Relaxed structures from a DFT study of interstitial H near the interface of amorphous Al2O3 on β-Ga2O3(-201)

They can include metastable forms and reference structures, such as a clean host or a free molecule. Learned potentials proposed many of the starting structures, and made any amorphous part.

A periodic cell (Al48Ga60HO162, charge +1), relaxed in r2SCAN:
271
Lattice="10.5862 0 0 0.3246 10.5813 0 0 0 25.3893" pbc="T T T"
Al 0.469 9.928 0.032
Ga 5.978 8.675 0.13
Ga 3.687 6.652 0.225
Ga 7.833 0.14 0.422
Ga 9.885 2.248 0.351
Ga 1.696 4.231 0.443
O 3.384 4.851 0.823
O 5.455 6.937 0.79
O 7.612 9.071 1.038
O 0.991 2.667 1.085
O 0.407 5.512 1.074
O 4.771 9.95 1.105
O 9.597 0.465 1.179
O 3.887 1.909 1.24
O 6.208 4.018 1.165
O 8.396 6.131 1.162
O 6.659 1.431 1.266
O 2.615 7.689 1.284
O 10.494 8.488 1.31
O 1.854 10.426 1.315
O 8.811 3.384 1.4
Ga 6.461 5.878 2.026
Ga 4.345 3.758 2.089
Ga 2.083 1.597 2.232
Ga 1.045 7.182 2.245
Ga 8.697 8.019 2.187
Ga 3.219 9.272 2.166
Ga 5.073 0.789 2.421
Ga 7.274 2.894 2.485
Ga 9.386 4.943 2.477
Ga 10.847 10.108 2.631
O 4.943 5.305 3.135
O 2.768 3.206 3.168
O 7.127 7.355 3.161
O 3.321 0.381 3.299
O 5.509 2.521 3.337
O 9.899 6.713 3.26
O 7.671 4.634 3.358
O 2.074 6.029 3.432
O 4.289 8.185 3.421
O 1.493 8.828 3.408
O 0.635 1.073 3.492
O 9.265 9.442 3.459
O 6.458 10.252 3.513
O 8.331 1.764 3.602
O 10.524 3.926 3.571
Ga 3.786 6.493 3.957
Ga 5.99 8.531 4.013
Ga 1.662 4.354 4.07
Ga 7.798 0.098 4.154
Ga 10.015 2.261 4.15
Ga 9.751 6.886 5.128
Ga 3.189 0.524 5.153
Ga 5.375 2.651 5.192
Ga 7.558 4.773 5.204
Ga 1.378 8.956 5.246
O 4.887 0.965 5.725
O 9.26 5.214 5.734
O 0.843 7.284 5.75
O 7.069 3.089 5.757
O 3.06 9.438 5.76
O 4.22 3.842 5.944
O 1.49 4.489 5.938
O 6.404 5.964 5.945
O 3.66 6.607 5.869
O 8.604 8.059 5.948
O 5.856 8.713 5.899
O 7.682 0.265 5.996
O 2.06 1.717 5.969
O 9.87 2.395 5.999
O 10.79 10.17 5.982
Ga 4.848 5.384 6.938
Ga 4.094 8.354 6.938
Ga 0.5 1.137 6.982
Ga 8.101 2.032 7.008
Ga 2.677 3.254 6.973
Ga 10.287 4.146 6.982
Ga 1.897 6.234 6.952
Ga 7.047 7.494 6.95
Ga 9.228 9.594 6.978
Ga 6.249 10.487 6.968
O 9.311 0.783 8.001
O 6.544 1.446 8.014
O 0.915 2.903 7.997
O 8.731 3.573 8.022
O 3.101 5.024 7.99
O 0.349 5.659 8.013
O 5.271 7.126 7.973
O 2.526 7.777 7.968
O 7.452 9.236 7.984
O 4.714 9.891 7.989
O 1.532 0.074 8.228
O 3.711 2.201 8.226
O 5.88 4.327 8.218
O 8.072 6.434 8.217
O 10.26 8.536 8.224
Ga 3.235 0.509 8.76
Ga 5.399 2.65 8.79
Ga 7.568 4.766 8.79
Ga 9.77 6.855 8.771
Ga 1.377 8.965 8.764
Ga 9.178 0.924 9.847
Ga 0.781 3.042 9.846
Ga 2.974 5.154 9.849
Ga 5.155 7.261 9.829
Ga 7.325 9.384 9.835
O 0.283 1.365 10.421
O 2.463 3.49 10.437
O 4.657 5.601 10.446
O 6.84 7.707 10.418
O 9.012 9.827 10.415
O 5.843 0.005 10.61
O 3.103 0.647 10.628
O 8.017 2.12 10.628
O 10.216 4.236 10.646
O 9.658 6.998 10.645
O 3.994 8.445 10.618
O 1.241 9.09 10.632
O 5.275 2.788 10.662
O 7.459 4.904 10.665
O 1.825 6.333 10.682
Ga 1.338 0.286 11.621
Ga 6.463 1.538 11.642
Ga 8.646 3.656 11.635
Ga 10.063 8.748 11.624
Ga 4.628 9.992 11.617
Ga 3.516 2.419 11.662
Ga 5.677 4.541 11.709
Ga 0.25 5.767 11.659
Ga 7.866 6.651 11.667
Ga 2.454 7.877 11.651
O 1.964 1.825 12.645
O 10.693 10.277 12.642
O 4.714 1.183 12.713
O 6.909 3.315 12.738
O 4.097 3.972 12.685
O 9.094 5.438 12.738
O 6.317 6.077 12.712
O 8.52 8.178 12.662
O 2.858 9.617 12.662
O 7.5 0.463 12.843
O 9.686 2.599 12.841
O 0.659 7.54 12.773
O 5.663 8.923 12.837
O 1.216 4.757 12.979
O 3.438 6.857 12.975
Ga 9.204 0.909 13.341
Ga 0.798 3.016 13.388
Ga 7.353 9.361 13.402
Ga 2.944 5.162 13.484
Ga 5.148 7.28 13.467
Al 2.785 9.754 14.425
Al 4.654 1.219 14.511
Al 6.859 3.393 14.532
Al 8.974 5.532 14.501
Al 0.519 7.801 14.521
O 4.434 10.163 14.937
O 6.274 1.778 15
O 1.28 0.252 15.146
O 8.52 3.915 15.063
O 2.126 8.258 15.143
O 9.078 1.016 15.184
O 0.727 2.915 15.223
O 5.643 4.546 15.224
O 2.857 5.032 15.31
O 10.549 6.174 15.258
O 7.934 6.721 15.285
O 5.285 7.393 15.326
O 7.242 9.511 15.252
O 3.519 2.312 15.369
O 9.94 8.825 15.377
Al 6.385 6.102 15.948
Al 1.849 1.711 16.012
Al 7.283 0.71 16.123
Al 4.099 3.872 16.123
H 10.174 6.482 16.149
Al 9.641 2.743 16.189
Al 5.534 9.078 16.16
Al 10.486 10.395 16.177
Al 8.4 8.375 16.409
Al 1.51 5.084 16.596
Al 2.338 8.324 16.949
O 7.978 2.291 17.035
O 5.625 0.146 17.052
O 0.099 1.384 17.133
O 10.549 4.208 17.189
O 8.702 10.219 17.234
O 1.533 6.765 17.333
O 6.748 8.097 17.342
O 3.938 9.059 17.256
O 6.93 5.269 17.397
O 1.023 9.451 17.448
O 2.731 4.133 17.499
O 2.59 1.035 17.553
O 9.373 7.14 17.581
O 5.144 3.489 17.678
Al 4.084 0.151 17.929
Al 7.001 3.398 18.097
Al 1.063 0.424 18.301
Al 8.235 5.942 18.34
Al 0.379 7.421 18.717
Al 7.81 0.52 18.845
Al 3.901 4.09 18.78
Al 10.246 4.096 18.927
O 8.496 4.252 18.95
Al 6.63 8.268 19.125
O 6.661 1.9 19.173
O 10.723 5.745 19.552
O 2.105 7.878 19.618
O 4.389 0.434 19.671
O 4.216 5.563 19.669
O 7.55 6.824 19.699
O 4.928 8.333 19.714
O 7.557 9.623 19.716
O 9.179 0.673 19.881
O 0.496 2.861 19.851
O 10.301 8.569 19.915
O 1.188 0.147 19.963
O 3.523 2.914 20.029
Al 3.62 7.167 20.132
Al 5.251 2.042 20.295
Al 1.965 3.052 20.831
Al 4.424 9.708 20.808
Al 10.551 1.259 20.919
Al 1.237 9.087 20.871
Al 9.069 9.593 20.887
O 5.84 3.711 20.963
Al 0.349 5.809 21.311
Al 5.057 5.291 21.352
Al 8.019 6.496 21.388
O 1.691 4.65 21.667
O 9.262 5.226 21.825
O 4.101 6.848 21.813
O 2.927 9.405 21.772
O 8.664 8.03 21.936
O 10.613 10.222 21.924
O 5.42 1.463 21.986
O 1.582 1.807 21.96
O 6.432 6.247 22.05
O 0.919 7.321 21.998
O 5.563 9.307 22.085
O 9.51 2.2 22.233
O 8.159 10.551 22.312
Al 6.178 0.056 22.759
Al 5.628 3.123 22.774
O 4.314 4.398 22.768
Al 5.5 7.636 22.834
Al 8.907 3.726 22.9
Al 9.269 0.641 23.226
Al 2.671 4.75 23.178
O 7.209 3.701 23.494
Al 3.115 9.4 23.569
Al 1.75 1.708 23.689
Al 0.991 7.361 23.738
Al 8.638 8.274 23.691
O 6.928 7.947 23.998
O 3.07 0.522 24.103
O 2.076 3.397 24.152
O 2.207 6.125 24.213
O 9.879 7.026 24.239
O 4.282 8.152 24.192
O 1.534 8.944 24.263
O 0.246 1.016 24.36
O 5.29 2.409 24.415
O 9.772 4.138 24.407
O 9.419 9.718 24.405
O 6.216 10.486 24.51
O 8.27 1.662 24.675
Al 4.503 0.964 25.153
Al 6.836 2.879 25.159
Al 9.592 5.646 25.301

A periodic cell (Al48Ga60HO162, net moment 1 μB), relaxed in r2SCAN:
271
Lattice="10.5862 0 0 0.3246 10.5813 0 0 0 25.3893" pbc="T T T"
Al 0.453 9.926 0.041
Ga 5.96 8.682 0.138
Ga 3.672 6.651 0.227
Ga 7.824 0.145 0.435
Ga 9.872 2.247 0.361
Ga 1.683 4.227 0.456
O 3.377 4.847 0.801
O 5.443 6.938 0.776
O 7.606 9.068 1.023
O 0.982 2.657 1.077
O 0.397 5.51 1.066
O 4.755 9.949 1.095
O 9.585 0.467 1.18
O 3.875 1.904 1.235
O 6.199 4.015 1.154
O 8.383 6.131 1.159
O 6.646 1.435 1.253
O 2.599 7.693 1.272
O 10.485 8.49 1.303
O 1.842 10.423 1.308
O 8.803 3.387 1.396
Ga 6.454 5.881 2.02
Ga 4.338 3.758 2.086
Ga 2.075 1.595 2.235
Ga 1.038 7.182 2.247
Ga 8.688 8.019 2.19
Ga 3.207 9.268 2.171
Ga 5.062 0.789 2.424
Ga 7.267 2.897 2.486
Ga 9.378 4.944 2.482
Ga 10.842 10.107 2.639
O 2.758 3.21 3.147
O 4.936 5.305 3.117
O 7.118 7.356 3.147
O 3.315 0.376 3.294
O 5.503 2.519 3.329
O 9.897 6.712 3.254
O 7.664 4.633 3.355
O 2.076 6.025 3.419
O 4.288 8.18 3.408
O 1.493 8.825 3.403
O 9.255 9.442 3.449
O 0.628 1.073 3.483
O 6.457 10.247 3.497
O 8.328 1.758 3.588
O 10.524 3.921 3.56
Ga 3.786 6.489 3.962
Ga 5.987 8.528 4.018
Ga 1.662 4.354 4.073
Ga 7.792 0.096 4.158
Ga 10.01 2.26 4.153
Ga 9.763 6.877 5.131
Ga 3.204 0.513 5.156
Ga 5.386 2.642 5.193
Ga 7.567 4.764 5.208
Ga 1.392 8.945 5.249
O 4.906 0.951 5.717
O 9.274 5.201 5.728
O 0.86 7.271 5.743
O 7.083 3.075 5.751
O 3.078 9.424 5.753
O 4.229 3.838 5.931
O 1.499 4.483 5.937
O 6.415 5.96 5.94
O 3.672 6.602 5.869
O 8.617 8.053 5.945
O 5.87 8.708 5.9
O 7.695 0.256 5.997
O 2.071 1.71 5.955
O 9.878 2.383 5.999
O 10.802 10.162 5.972
Ga 4.86 5.376 6.934
Ga 4.109 8.346 6.945
Ga 0.517 1.125 6.975
Ga 8.117 2.021 7.014
Ga 2.691 3.244 6.964
Ga 10.3 4.138 6.987
Ga 1.911 6.228 6.961
Ga 7.063 7.487 6.95
Ga 9.246 9.584 6.978
Ga 6.266 10.477 6.976
O 9.333 0.765 8.003
O 6.561 1.435 8.013
O 0.936 2.887 7.986
O 8.744 3.564 8.018
O 3.12 5.014 7.988
O 0.363 5.653 8.013
O 5.292 7.118 7.976
O 2.543 7.769 7.972
O 7.476 9.224 7.992
O 4.731 9.88 7.991
O 1.549 0.062 8.226
O 3.728 2.189 8.214
O 5.892 4.321 8.213
O 8.088 6.429 8.221
O 10.278 8.529 8.23
Ga 3.253 0.499 8.759
Ga 5.414 2.639 8.783
Ga 7.582 4.759 8.785
Ga 9.788 6.848 8.781
Ga 1.396 8.955 8.777
Ga 0.825 3.019 9.833
Ga 3.012 5.142 9.848
Ga 5.189 7.25 9.832
Ga 7.37 9.358 9.846
Ga 9.225 0.884 9.851
O 0.325 1.347 10.43
O 2.508 3.469 10.429
O 6.873 7.688 10.447
O 4.692 5.592 10.463
O 9.053 9.797 10.454
O 3.141 0.63 10.63
O 8.063 2.085 10.628
O 10.251 4.221 10.602
O 4.036 8.43 10.642
O 1.272 9.083 10.65
O 6.212 10.565 10.617
O 5.311 2.767 10.658
O 7.485 4.886 10.664
O 1.865 6.333 10.679
O 9.684 6.987 10.663
Ga 1.377 0.265 11.625
Ga 6.504 1.515 11.632
Ga 8.698 3.63 11.593
Ga 0.296 5.744 11.629
Ga 4.671 9.98 11.618
Ga 3.561 2.401 11.654
Ga 5.724 4.519 11.702
Ga 7.912 6.628 11.683
Ga 2.48 7.871 11.666
Ga 10.106 8.724 11.683
O 4.752 1.163 12.715
O 2.027 1.785 12.661
O 6.953 3.28 12.717
O 4.152 3.95 12.686
O 9.155 5.371 12.699
O 8.556 8.137 12.725
O 2.899 9.602 12.673
O 10.734 10.274 12.676
O 9.742 2.585 12.828
O 6.378 6.045 12.751
O 0.69 7.534 12.808
O 7.534 0.45 12.865
O 1.297 4.689 12.881
O 5.716 8.928 12.866
O 3.481 6.859 12.985
Ga 9.235 0.911 13.344
Ga 0.863 2.981 13.373
Ga 5.196 7.274 13.438
Ga 7.408 9.351 13.443
Ga 2.984 5.152 13.452
Al 9.271 5.315 14.446
Al 2.813 9.726 14.428
Al 4.674 1.2 14.505
Al 6.904 3.345 14.495
Al 0.528 7.662 14.608
O 4.464 10.14 14.948
O 6.297 1.753 14.992
O 8.582 3.797 15.021
O 1.34 0.279 15.143
O 0.185 5.972 15.12
O 9.121 0.987 15.208
O 0.765 2.95 15.223
O 5.686 4.484 15.202
O 2.137 8.258 15.171
O 2.906 5.063 15.277
O 8.111 6.454 15.313
O 5.433 7.371 15.309
O 7.304 9.515 15.309
O 3.545 2.305 15.362
O 9.977 8.798 15.476
Al 6.401 5.992 15.889
Al 1.888 1.76 16.028
Al 4.065 3.889 16.095
H 8.677 6.503 16.133
Al 10.655 10.409 16.078
Al 7.287 0.751 16.158
Al 9.646 2.723 16.207
Al 5.575 9.075 16.173
Al 1.361 5.141 16.438
Al 8.463 8.64 16.656
O 7.951 2.326 17.044
Al 2.34 8.314 16.97
O 5.617 0.174 17.056
O 0.13 1.398 17.118
O 10.447 4.189 17.183
O 1.486 6.784 17.342
O 3.954 9.043 17.257
O 8.654 10.313 17.343
O 2.62 4.138 17.424
O 6.919 5.303 17.405
O 6.772 8.178 17.395
O 1.062 9.491 17.442
O 2.607 1.051 17.563
O 9.246 7.201 17.643
O 5.085 3.556 17.667
Al 4.083 0.145 17.925
Al 6.953 3.425 18.098
Al 1.074 0.451 18.303
Al 8.173 5.965 18.429
Al 3.781 4.12 18.725
Al 0.35 7.414 18.712
Al 7.745 0.564 18.915
Al 10.187 4.102 18.917
O 8.429 4.269 19
O 6.592 1.937 19.171
Al 6.583 8.297 19.169
O 10.65 5.758 19.552
O 2.063 7.893 19.62
O 4.353 0.444 19.674
O 4.137 5.568 19.658
O 4.876 8.349 19.722
O 7.46 6.839 19.761
O 7.507 9.65 19.768
O 9.123 0.704 19.928
O 0.446 2.877 19.853
O 10.261 8.587 19.901
O 1.143 0.166 19.966
O 3.461 2.938 19.998
Al 3.572 7.177 20.133
Al 5.18 2.077 20.293
Al 1.915 3.072 20.828
Al 4.383 9.725 20.817
Al 10.515 1.274 20.931
Al 1.195 9.099 20.87
Al 9.037 9.605 20.91
O 5.788 3.725 20.967
Al 0.294 5.82 21.313
Al 4.999 5.297 21.351
Al 7.963 6.503 21.441
O 1.639 4.665 21.665
O 9.214 5.236 21.838
O 4.06 6.856 21.806
O 2.887 9.417 21.772
O 10.583 10.224 21.928
O 5.377 1.473 21.976
O 1.554 1.821 21.957
O 0.874 7.333 21.991
O 8.633 8.037 21.952
O 6.376 6.237 22.088
O 5.529 9.314 22.083
O 9.487 2.208 22.244
O 8.128 10.563 22.328
Al 6.143 0.068 22.756
Al 5.588 3.131 22.777
O 4.26 4.396 22.762
Al 5.457 7.644 22.846
Al 8.874 3.728 22.91
Al 9.241 0.65 23.243
Al 2.622 4.755 23.179
O 7.175 3.696 23.49
Al 3.082 9.405 23.571
Al 1.723 1.714 23.689
Al 0.959 7.367 23.735
Al 8.609 8.283 23.711
O 6.897 7.958 23.995
O 3.043 0.527 24.097
O 2.04 3.401 24.15
O 2.172 6.134 24.201
O 9.85 7.029 24.24
O 4.247 8.156 24.185
O 1.504 8.949 24.256
O 0.224 1.017 24.357
O 5.26 2.408 24.41
O 9.746 4.147 24.4
O 9.402 9.723 24.408
O 6.183 10.491 24.501
O 8.253 1.664 24.673
Al 4.478 0.959 25.155
Al 6.809 2.87 25.16
Al 9.578 5.645 25.304

A periodic cell (Al48Ga60HO162, net moment 1 μB), relaxed in r2SCAN:
271
Lattice="10.5862 0 0 0.3246 10.5813 0 0 0 25.3893" pbc="T T T"
Al 0.467 9.921 0.034
Ga 5.974 8.668 0.122
Ga 3.688 6.639 0.235
Ga 7.828 0.137 0.419
Ga 9.88 2.237 0.356
Ga 1.696 4.216 0.465
O 3.389 4.838 0.811
O 5.458 6.929 0.772
O 7.617 9.059 1.012
O 0.986 2.648 1.077
O 0.411 5.504 1.06
O 4.772 9.947 1.087
O 9.592 0.458 1.169
O 6.658 1.431 1.247
O 3.887 1.901 1.234
O 6.206 4.012 1.155
O 8.396 6.125 1.15
O 2.61 7.69 1.267
O 10.496 8.487 1.294
O 1.852 10.421 1.304
O 8.8 3.383 1.376
Ga 6.461 5.873 2.024
Ga 4.347 3.751 2.091
Ga 2.083 1.589 2.234
Ga 1.045 7.182 2.247
Ga 8.695 8.015 2.183
Ga 3.217 9.267 2.166
Ga 5.067 0.785 2.425
Ga 7.272 2.892 2.485
Ga 9.381 4.943 2.477
Ga 10.846 10.105 2.631
O 2.761 3.206 3.149
O 4.941 5.303 3.122
O 7.124 7.354 3.144
O 9.9 6.712 3.248
O 3.318 0.374 3.292
O 5.508 2.517 3.328
O 7.668 4.632 3.349
O 2.079 6.023 3.415
O 4.293 8.178 3.403
O 1.495 8.825 3.4
O 9.26 9.44 3.443
O 0.632 1.069 3.482
O 6.463 10.244 3.493
O 8.335 1.756 3.583
O 10.526 3.918 3.551
Ga 3.789 6.488 3.963
Ga 5.99 8.525 4.016
Ga 1.662 4.354 4.072
Ga 7.797 0.095 4.156
Ga 10.014 2.258 4.154
Ga 9.748 6.889 5.126
Ga 3.187 0.526 5.154
Ga 5.373 2.653 5.192
Ga 7.555 4.775 5.204
Ga 1.377 8.957 5.245
O 4.891 0.962 5.712
O 7.072 3.086 5.745
O 9.262 5.211 5.721
O 0.845 7.282 5.739
O 3.063 9.436 5.75
O 4.215 3.849 5.931
O 1.485 4.493 5.934
O 6.401 5.971 5.934
O 3.659 6.612 5.866
O 8.601 8.064 5.94
O 5.856 8.717 5.896
O 7.682 0.267 5.993
O 2.055 1.723 5.959
O 9.866 2.396 5.997
O 10.787 10.174 5.973
Ga 4.847 5.389 6.936
Ga 4.093 8.357 6.941
Ga 0.498 1.14 6.981
Ga 8.1 2.035 7.011
Ga 2.673 3.259 6.969
Ga 10.284 4.151 6.985
Ga 1.894 6.239 6.956
Ga 7.047 7.496 6.95
Ga 9.228 9.595 6.978
Ga 6.248 10.489 6.969
O 9.311 0.783 8.001
O 6.543 1.448 8.012
O 0.913 2.907 7.994
O 8.729 3.577 8.021
O 3.101 5.028 7.985
O 0.346 5.664 8.014
O 5.274 7.13 7.972
O 2.524 7.783 7.966
O 7.454 9.237 7.985
O 4.712 9.896 7.988
O 1.528 0.078 8.226
O 3.71 2.206 8.216
O 5.881 4.335 8.215
O 8.071 6.438 8.22
O 10.257 8.538 8.226
Ga 3.232 0.515 8.755
Ga 5.397 2.656 8.784
Ga 7.569 4.771 8.798
Ga 9.77 6.857 8.785
Ga 1.375 8.968 8.768
Ga 9.181 0.927 9.848
Ga 0.777 3.058 9.844
Ga 2.97 5.166 9.846
Ga 5.158 7.269 9.83
Ga 7.332 9.381 9.836
O 0.283 1.381 10.43
O 2.467 3.495 10.433
O 6.84 7.712 10.441
O 9.014 9.833 10.435
O 4.654 5.612 10.454
O 5.851 0.005 10.618
O 3.102 0.661 10.627
O 8.027 2.13 10.637
O 10.208 4.25 10.644
O 3.99 8.455 10.614
O 1.235 9.104 10.638
O 5.277 2.795 10.658
O 7.458 4.914 10.677
O 1.818 6.347 10.676
O 9.65 7.006 10.663
Ga 1.335 0.297 11.618
Ga 6.463 1.551 11.628
Ga 8.653 3.67 11.645
Ga 2.446 7.888 11.646
Ga 10.069 8.752 11.649
Ga 4.62 10.002 11.602
Ga 3.516 2.427 11.657
Ga 5.684 4.549 11.702
Ga 0.247 5.778 11.669
Ga 7.875 6.65 11.693
O 4.716 1.191 12.713
O 1.974 1.82 12.663
O 6.915 3.322 12.738
O 4.117 3.97 12.688
O 6.32 6.081 12.731
O 8.516 8.187 12.684
O 2.853 9.629 12.66
O 10.695 10.292 12.652
O 9.103 5.439 12.774
O 0.659 7.545 12.786
O 5.64 8.941 12.844
O 7.493 0.492 12.852
O 9.689 2.616 12.865
O 1.254 4.727 12.913
O 3.436 6.876 12.969
Ga 9.205 0.922 13.336
Ga 0.809 3.021 13.391
Ga 2.953 5.171 13.448
Ga 7.335 9.385 13.352
Ga 5.144 7.287 13.456
Al 2.76 9.765 14.414
Al 4.643 1.236 14.502
Al 6.862 3.409 14.52
Al 9.098 5.518 14.564
Al 0.529 7.68 14.568
O 4.412 10.181 14.946
O 6.266 1.796 15.008
O 8.515 3.911 15.096
O 2.127 8.265 15.146
O 1.269 0.272 15.155
O 9.071 1.011 15.188
O 0.73 2.959 15.242
O 5.647 4.556 15.221
O 10.696 6.045 15.21
O 7.224 9.528 15.22
O 2.865 5.07 15.273
O 7.999 6.713 15.337
O 5.317 7.4 15.322
O 3.507 2.329 15.361
O 9.955 8.778 15.408
Al 6.409 6.092 15.924
Al 1.846 1.74 16.015
Al 7.282 0.72 16.103
Al 4.058 3.91 16.093
Al 5.511 9.089 16.142
Al 9.627 2.751 16.204
Al 10.502 10.387 16.164
Al 8.344 8.432 16.302
Al 1.384 5.137 16.447
H 9.848 6.626 16.864
Al 2.328 8.34 16.931
O 5.622 0.14 17.051
O 0.087 1.398 17.137
O 7.963 2.263 17.069
O 10.467 4.216 17.205
O 8.69 10.204 17.212
O 6.775 8.103 17.33
O 3.934 9.061 17.259
O 2.651 4.175 17.442
O 6.901 5.248 17.403
O 1.52 6.794 17.365
O 1.039 9.479 17.45
O 2.588 1.057 17.554
O 9.386 7.057 17.619
O 5.088 3.495 17.665
Al 4.076 0.16 17.918
Al 6.946 3.373 18.093
Al 1.06 0.445 18.299
Al 8.167 5.873 18.391
Al 3.815 4.1 18.733
Al 7.809 0.539 18.816
Al 0.519 7.391 18.828
Al 10.23 4.088 18.941
O 8.464 4.225 18.999
Al 6.639 8.293 19.105
O 6.625 1.895 19.171
O 10.745 5.727 19.587
O 4.368 0.436 19.665
O 4.197 5.55 19.657
O 7.57 6.854 19.695
O 2.131 7.882 19.665
O 4.94 8.335 19.703
O 7.566 9.638 19.701
O 9.179 0.679 19.862
O 0.487 2.86 19.863
O 10.319 8.563 19.913
O 1.188 0.156 19.963
O 3.494 2.927 20.009
Al 3.65 7.161 20.13
Al 5.218 2.051 20.289
Al 1.955 3.052 20.844
Al 4.427 9.711 20.805
Al 10.542 1.267 20.916
Al 1.242 9.115 20.898
Al 9.068 9.604 20.876
O 5.827 3.701 20.963
Al 5.048 5.277 21.347
Al 0.344 5.791 21.351
Al 8.021 6.507 21.396
O 1.686 4.64 21.691
O 9.249 5.226 21.828
O 4.11 6.844 21.805
O 2.932 9.415 21.777
O 8.667 8.04 21.933
O 10.609 10.226 21.914
O 5.396 1.456 21.976
O 1.579 1.803 21.967
O 6.43 6.241 22.029
O 0.912 7.316 22.008
O 5.579 9.3 22.064
O 9.505 2.2 22.223
O 8.157 10.566 22.292
Al 6.177 0.057 22.747
Al 5.621 3.112 22.776
O 4.31 4.391 22.767
Al 5.503 7.635 22.828
Al 8.896 3.719 22.901
Al 9.261 0.645 23.229
Al 2.673 4.739 23.199
O 7.201 3.695 23.489
Al 3.118 9.401 23.577
Al 1.749 1.704 23.698
Al 0.995 7.358 23.749
Al 8.641 8.266 23.696
O 6.931 7.934 23.985
O 3.072 0.521 24.103
O 2.078 3.388 24.163
O 2.217 6.129 24.207
O 9.88 7.017 24.235
O 4.291 8.159 24.176
O 1.533 8.946 24.254
O 0.242 1.01 24.351
O 5.29 2.397 24.41
O 9.772 4.139 24.389
O 9.421 9.714 24.389
O 6.217 10.478 24.493
O 8.27 1.654 24.659
Al 4.508 0.951 25.159
Al 6.833 2.871 25.165
Al 9.593 5.634 25.299
